Simulation summary

HSE06 on HSE06+D3(BJ) geometries run on SiO2 (amorphous) on MoS2 (monolayer), added F atom (bonded to 1 H at 1.02 Å; 0.9 Å into the amorphous SiO2 from the interface) at an S vacancy with added 2 F (charge 0; 0.8 Å into the monolayer MoS2 from the interface) in a stack (remark: one small model of the interface) finished: ground-state intrinsic atomic orbital charge q_IAO of F = -0.62 e